Q: What does r2SCAN+rVV10 give for rhombohedral ordered Hg0.75Cd0.25Br2 in #166?
A: The density ρ is 6.27 g/cm³, the formation energy ΔEcp relative to the most competing phases is 18 meV atom⁻¹ and the cohesive energy per atom is 1.93 eV/atom.

Task: estimate the r²SCAN result for tetragonal Al11Co13 in #123.
Answer: density ρ 6.46 g/cm³, formation energy ΔEcp relative to the most competing phases 21 meV atom⁻¹, cohesive energy per atom 4.68 eV/atom and DOS at the Fermi level 0.30 per eV per atom

Task: estimate the rev-vdW-DF2 result for HfMoTe2S2 in P-3m1.
Answer: density ρ 6.90 g/cm³, formation energy ΔEcp relative to the most competing phases 6 meV atom⁻¹ and DOS at the Fermi level 0.11 per eV per atom

Q: What does r2SCAN+rVV10 give for monoclinic As3Cd2Ge2P in #5?
A: The density ρ is 5.37 g/cm³, the formation energy ΔEcp relative to the most competing phases is 2 meV atom⁻¹ and the cohesive energy per atom is 3.08 eV/atom.